First-principles data

Compound & System & Method & Remark & Result \\
\hline
HCOOH* → CHOH* + O* on Ru(0001) with 3.1 Me-amd per nm² & 1.59 nm² cell, Me-amd: N,N'-dimethylacetamidinate & harmonic transition-state theory on r²SCAN+rVV10//rev-vdW-DF2 & the same calculation in rev-vdW-DF2 missed its lab check on clean surfaces' barriers; an adsorbed state may be short-lived & log10 of the backward rate constant in s⁻¹ (300 °C, per site at unit coverages) -1.1 \\
decomposition of surface-bound N2O to surface-bound NO and N on Rh(111) with 9.9 coadsorbed O atoms per nm² & 1.01 nm² cell & harmonic transition-state theory on optB88-vdW//rev-vdW-DF2 & the same calculation in rev-vdW-DF2 missed its lab check on clean surfaces' barriers; the layer rearranges into a higher form than its reference, and a lower one may exist; the barrier may be far too high, as the path may not begin at the reactant's lowest pose; the search may have missed a lower arrangement of the layer; the saddle is mainly another motion than the bond's breaking & log10 of the backward rate constant in s⁻¹ (300 °C, per site at unit coverages) 4.3 \\
reaction H2* → 2 H* on Ru/Si-terminated CsCl-type RuSi(110) precovered with 14.4 Si per nm² & 0.97 nm² cell & harmonic transition-state theory on rev-vdW-DF2 & this method missed its lab check on clean surfaces' barriers; the surface itself rearranges & log10 of the backward rate constant in s⁻¹ (300 °C, per site at unit coverages) 2.1 \\
reaction C6H6* → cyclo[CCHCHCHCHCH]* + H* on Si-terminated tetragonal WSi2(112) precovered with 14.5 Si per nm² & 1.24 nm² cell & harmonic transition-state theory on rev-vdW-DF2 & this method missed its lab check on clean surfaces' barriers; the surface itself rearranges; the layer rearranges into a lower form than its reference; the search may have missed a lower arrangement of the layer & log10 of the backward rate constant in s⁻¹ (300 °C, per site at unit coverages) -1.5 \\
reaction Hf(CH3)2Cp2* → Hf(CH3)Cp2* + CH3* on Hf/N-terminated HfN(100) & - & harmonic transition-state theory on r²SCAN+rVV10//rev-vdW-DF2 & the same calculation in rev-vdW-DF2 missed its lab check on barriers & log10 of the backward rate constant in s⁻¹ (300 °C, per site at unit coverages) -2.3; log10 of the reaction probability per collision from the gas (300 °C) -0.1 \\
surface step BH2OC(CH3)(CHC(CH3)(O))* → BHOC(CH3)(CHC(CH3)(O))* + H* on the Ir(211) surface & - & harmonic transition-state theory on RPBE//rev-vdW-DF2 & the path may not begin at the reactant's pose; no saddle, as the path falls straight to the products & log10 of the backward rate constant in s⁻¹ (300 °C, per site at unit coverages) 5.9; log10 of the reaction probability per collision from the gas (300 °C) 0.0 \\
reaction Si3H8* → SiH3SiH2SiH2* + H* on Si-terminated MnP-type RhSi(011) (axes b < a < c) precovered with 4.4 PF3 per nm² & 1.58 nm² cell & harmonic transition-state theory on rev-vdW-DF2 & this method missed its lab check on clean surfaces' barriers; the saddle has no imaginary mode on a rigid slab & log10 of the backward rate constant in s⁻¹ (300 °C, per site at unit coverages) 8.5 \\
the reaction TiCpNCl3* → TiCpCl3* + N* on N/Ti-terminated TiN(100) & - & harmonic transition-state theory on RPBE//rev-vdW-DF2 & an adsorbed state has a lower form, perhaps behind a barrier; no saddle was found on the path & log10 of the backward rate constant in s⁻¹ (300 °C, per site at unit coverages) 5.4 \\
the reaction Mo(CH2CHCH2)Cp(CO)2* + H* → Mo(CH2CHCH2)(CO)2* + CpH* on Mo(321) & - & harmonic transition-state theory on RPBE//rev-vdW-DF2 & the barrier may be far too high, as the path may not begin at the reactant's lowest pose; only an estimate, as no saddle converged & log10 of the backward rate constant in s⁻¹ (300 °C, per site at unit coverages) -5.1 \\
the reaction Al(acac)(CH3)2* → Al(CH3)2* + acac* on Al/Cu-terminated θ-CuAl2(101) & acac: acetylacetonate & harmonic transition-state theory on RPBE//rev-vdW-DF2 & the barrier may be far too high, as the path may not begin at the reactant's lowest pose; DFT didn't follow the whole path & log10 of the backward rate constant in s⁻¹ (300 °C, per site at unit coverages) 4.3; log10 of the reaction probability per collision from the gas (300 °C) -16.4 \\
decomposition of CHC* to C2* + H* on the Al/Rh termination of RhAl(110) in the presence of preadsorbed aluminum (15.8 atoms/nm²) & 1.01 nm² cell & harmonic transition-state theory on r²SCAN+rVV10//rev-vdW-DF2 & the same calculation in rev-vdW-DF2 missed its lab check on clean surfaces' barriers; the surface itself rearranges & log10 of the backward rate constant in s⁻¹ (300 °C, per site at unit coverages) 7.7 \\
surface reaction SiHCl3* → SiHCl2* + Cl* over CoSi(100) (Co/Si termination) at a Me-amd coverage of 3.2 per nm² & 1.56 nm² cell, Me-amd: N,N'-dimethylacetamidinate & harmonic transition-state theory on rev-vdW-DF2 & this method missed its lab check on clean surfaces' barriers; the layer rearranges into a lower form than its reference; the layer has a lower arrangement that the search missed; the barrier may be too low, as DFT didn't follow the whole path & log10 of the backward rate constant in s⁻¹ (300 °C, per site at unit coverages) 4.9 \\
reaction NiCp2* + O* → Ni(cyclo[CCHCHCHCH])(Cp)* + OH* on Ni(111) & - & harmonic transition-state theory on RPBE//rev-vdW-DF2 & an adsorbate's ring lies on the surface, and has nearly left its metal & log10 of the backward rate constant in s⁻¹ (300 °C, per site at unit coverages) -5.6 \\
reaction SiH2Cl2* → SiH2Cl* + Cl* on Ni-terminated δ-Ni2Si(100) (axes b < a < c) precovered with 5.7 Cl per nm² & 1.05 nm² cell & harmonic transition-state theory on r²SCAN+rVV10//rev-vdW-DF2 & the same calculation in rev-vdW-DF2 missed its lab check on clean surfaces' barriers; the barrier may be too high, as the path starts above the reactants' lowest state & log10 of the backward rate constant in s⁻¹ (300 °C, per site at unit coverages) 3.3; log10 of the reaction probability per collision from the gas (300 °C, if the layer doesn't block it) 0.0 \\
the reaction MoHCp2* → MoCp2* + H* on Si-terminated Mo3Si(110) & - & harmonic transition-state theory on RPBE//rev-vdW-DF2 & an adsorbate's ring lies on the surface, and has nearly left its metal & log10 of the backward rate constant in s⁻¹ (300 °C, per site at unit coverages) 13.1 \\
the reaction Mo(CO)5* → Mo(CO)4* + CO* on Mo/N-terminated β-Mo2N(001) & - & harmonic transition-state theory on rev-vdW-DF2 & this method missed its lab check on barriers; a bond is so stretched that an adsorbate may be little more than its pieces; a ligand is bound by another atom than usual; only an estimate, as no saddle converged & log10 of the backward rate constant in s⁻¹ (300 °C, per site at unit coverages) 11.0 \\
reaction Si2H6* → 2 SiH3* on Si-terminated PtSi(011) (axes b < a < c) precovered with 17.7 Pt per nm² & 1.58 nm² cell & harmonic transition-state theory on optB88-vdW//rev-vdW-DF2 & the same calculation in rev-vdW-DF2 missed its lab check on clean surfaces' barriers; a bond is so stretched that an adsorbate may be little more than its pieces; only an estimate, as no saddle converged; may be too fast, as any rise to the separated fragments isn't counted; a reactant or product has no intact minimum & log10 of the backward rate constant in s⁻¹ (300 °C, per site at unit coverages) -14.5 \\
surface reaction SiClI(ads) → SiCl(ads) + I(ads) on ScSi(010) with mixed Sc/Si termination (c < a < b) & - & harmonic transition-state theory on optB88-vdW//rev-vdW-DF2 & the same calculation in rev-vdW-DF2 missed its lab check on barriers; a bond is so stretched that an adsorbate may be little more than its pieces & log10 of the backward rate constant in s⁻¹ (300 °C, per site at unit coverages) -2.5 \\
SiCl3CH3(a) → CH3(a) + SiCl3(a), Ti5Si3(0001), Si/Ti termination & - & harmonic transition-state theory on RPBE//rev-vdW-DF2 & the program warned about an electronic state; only an estimate, as no saddle converged & log10 of the backward rate constant in s⁻¹ (300 °C, per site at unit coverages) -6.4; log10 of the reaction probability per collision from the gas (300 °C) -8.5 \\
TiSi2(111) surface reaction SiHCl3* → SiHCl2* + Cl* (C54 structure, Si-terminated slab, 5.9 at./nm² of preadsorbed I) & 1.36 nm² cell & harmonic transition-state theory on rev-vdW-DF2 & this method missed its lab check on clean surfaces' barriers; the surface itself rearranges; an adsorbed state may be short-lived; the layer has a lower arrangement that the search missed; only an estimate, as no saddle converged & log10 of the backward rate constant in s⁻¹ (300 °C, per site at unit coverages) -1.3 \\
reaction RuCp2* → Ru(cyclo[CCHCHCHCH])(Cp)* + H* on Al/Ru-terminated RuAl(110) & - & harmonic transition-state theory on RPBE//rev-vdW-DF2 & an adsorbate's ring lies on the surface, and has nearly left its metal & log10 of the backward rate constant in s⁻¹ (300 °C, per site at unit coverages) -0.1 \\
SiI3OC(CH3)(CHC(CH3)(O))* → acac* + SiI3* step on NiSi(010) (Ni/Si termination, axes b < a < c) & acac: acetylacetonate & harmonic transition-state theory on optB88-vdW//rev-vdW-DF2 & the same calculation in rev-vdW-DF2 missed its lab check on barriers; an adsorbate has partly split; it probably has a faster way to split; only an estimate, as no saddle converged & log10 of the backward rate constant in s⁻¹ (300 °C, per site at unit coverages) -1.7 \\
the reaction Al(CH3)3* → Al(CH3)2* + CH3* on Al-terminated Al3Ti(110) precovered with 3.6 CH3CH(CH3)O per nm² & 1.4 nm² cell & harmonic transition-state theory on optB88-vdW//rev-vdW-DF2 & the same calculation in rev-vdW-DF2 missed its lab check on clean surfaces' barriers; the layer rearranges into a higher form than its reference, and a lower one may exist; an adsorbed state may be short-lived; the saddle has no imaginary mode on a rigid slab & log10 of the backward rate constant in s⁻¹ (300 °C, per site at unit coverages) 2.8 \\
decomposition of SiH3CH3* to CH3* + SiH3* on t-MoSi2(112) with Si termination and a precoverage of 1.8 C6H6/nm² & 1.65 nm² cell & harmonic transition-state theory on rev-vdW-DF2 & this method missed its lab check on clean surfaces' barriers; an adsorbed state may be short-lived & log10 of the backward rate constant in s⁻¹ (300 °C, per site at unit coverages) -6.5 \\
AlH(CH3)2* → AlH(CH3)* + CH3* on Al/Ni-terminated NiAl(110) with 22.4 Ni/nm² preadsorbed & 0.94 nm² cell & harmonic transition-state theory on RPBE//rev-vdW-DF2 & an adsorbed state may be short-lived; the surface itself rearranges; the program warned about an electronic state; the layer rearranges into a lower form than its reference & log10 of the backward rate constant in s⁻¹ (300 °C, per site at unit coverages) 4.4 \\
HCl* dissociation to Cl* + H* on Si-terminated NbSi2(10-12) at a preadsorbed O density of 13.7 nm⁻² & 1.53 nm² cell & harmonic transition-state theory on RPBE//rev-vdW-DF2 & the surface itself rearranges; the layer rearranges into a lower form than its reference; the layer has a lower arrangement that the search missed; counts from the reactant's rearranged layer; the top may be too high, as its layer is in a higher form than the reactant's; may include a further rebuilding of the surface; a lower path, on which other bonds change too, may exist; no saddle, as the path falls straight to the products & log10 of the backward rate constant in s⁻¹ (300 °C, per site at unit coverages) -6.4 \\
reaction Al(EtCp)(CH3)2* → Al(CH3)2* + (EtCp)* on Al-terminated Ni2Al3(10-11) & - & harmonic transition-state theory on r²SCAN+rVV10//rev-vdW-DF2 & the same calculation in rev-vdW-DF2 missed its lab check on barriers & log10 of the backward rate constant in s⁻¹ (300 °C, per site at unit coverages) 7.7; log10 of the reaction probability per collision from the gas (300 °C) 0.0 \\
reaction Al(C2H5)2* + ZrF4* → Al(C2H5)2F* + ZrF3* on Al-terminated D023-ZrAl3(110) & - & harmonic transition-state theory on RPBE//rev-vdW-DF2 & a reactant or product has no intact minimum & log10 of the backward rate constant in s⁻¹ (300 °C, per site at unit coverages) 9.0 \\
reaction Co(acac)3* → Co(acac)2* + acac* on Al/Co-terminated CoAl(110) & acac: acetylacetonate & harmonic transition-state theory on rev-vdW-DF2 & this method missed its lab check on barriers; the program warned about an electronic state; DFT didn't follow the whole path & log10 of the backward rate constant in s⁻¹ (300 °C, per site at unit coverages) -5.9 \\
the reaction SiH2Cl2* → SiHCl2* + H* on Si-terminated IrSi(011) (axes b < a < c) precovered with 19.1 Ir per nm² & 1.57 nm² cell & harmonic transition-state theory on optB88-vdW//rev-vdW-DF2 & the same calculation in rev-vdW-DF2 missed its lab check on clean surfaces' barriers; an adsorbed state may be short-lived; the saddle is mainly another motion than the bond's breaking & log10 of the backward rate constant in s⁻¹ (300 °C, per site at unit coverages) -6.1 \\
reaction Si3H8* → SiH3SiH2* + SiH3* on Si-terminated CoSi2(111) whose surface already holds 6.3 CH2CHCH2 per nm² & 1.12 nm² cell & harmonic transition-state theory on rev-vdW-DF2 & this method missed its lab check on clean surfaces' barriers; the surface itself rearranges; the layer rearranges into a higher form than its reference, and a lower one may exist; the search may have missed a lower arrangement of the layer; no saddle, and the path may rise further & log10 of the backward rate constant in s⁻¹ (300 °C, per site at unit coverages) 5.3 \\
N(CH3)2* dissociation to CH3NCH2* + H* over Al-precovered, Al-terminated Al3Ta(110) (17.2 adatoms/nm²) & 1.4 nm² cell & harmonic transition-state theory on rev-vdW-DF2 & this method missed its lab check on clean surfaces' barriers; the surface itself rearranges; the barrier may be too high, as the path starts above the reactants' lowest state; the saddle has no imaginary mode on a rigid slab & log10 of the backward rate constant in s⁻¹ (300 °C, per site at unit coverages) 5.5 \\